At the r2SCAN+rVV10 level, the reaction Si-H + H2S → Si-SH + H2 of one molecule with one Si-H bond in hydrogenated amorphous SiCN with 39 atomic percent hydrogen (simulated as Si36N22C28H54) (at one 1.5 Å bond picked for a low product, with the attacked Si bonded to 1 H, 1 N and 2 C, and the leaving H to 1 Si, before the molecule comes) (remark: the glass is a bond-switching model) shows a Bader effective charge of the Si being attacked of 2.83 e and an AIM charge on the departing hydrogen atom of -0.68 e.
According to a mean-field microkinetic model on RPBE//rev-vdW-DF2 (worse than guessing on published processes), thermal ALD of Mo3Si on Si-terminated Mo3Si(110) from MoH2Cp2, then Si3H8 (doses: 10 Pa for 2 s then 100 Pa for 10 s, with 5 s purges) (remark: this model missed its lab check; growth from the precursor alone may be false; the model has no sink for the precursor's carbon, so any that stays limits growth; no growth of Mo3Si, with solid C favoured; that may be false, as this functional puts deposition too far uphill) has a net GPC (Mo, 300 °C) of 0.00 atoms/nm², a net GPC (Si, 300 °C) of 0.00 atoms/nm², a net GPC (Mo, 400 °C) of 0.00 atoms/nm² and a net GPC (Si, 400 °C) of 0.00 atoms/nm².
According to rev-vdW-DF2, the reaction Co(iPr-dad)2(g) + AlI3(g) + 2 H2(g) → CoAl(s) + 4 C2H4(g) + 4 HCN(g) + 3/2 I2(g) + 4 CH4(g) (iPr-dad: 1,4-diisopropyl-1,4-diazabutadiene) (remark: this method missed its lab check, putting depositions too far uphill) has a reaction energy (electronic) of 7.77 eV, a ΔG at 200 °C with each gas at 1 bar of -0.12 eV, a ΔG at 300 °C with each gas at 1 bar of -1.63 eV and a ΔG at 400 °C with each gas at 1 bar of -3.12 eV.
At the DFT-r2SCAN level, rutile tantalum dioxide (space group P42/mnm, no. 136) (relaxed using the r2SCAN functional) (remark: the lattice has imaginary phonons at 295 K in one or more functionals) shows a G/A (ballistic) across (001) of 0.894 ×10¹⁵ S/m², a G/A (ballistic) across (100) of 0.385 ×10¹⁵ S/m², a G/A (ballistic) across (110) of 0.381 ×10¹⁵ S/m², a G/A (ballistic) across (101) of 0.824 ×10¹⁵ S/m² and a G/A (ballistic) across (111) of 0.775 ×10¹⁵ S/m².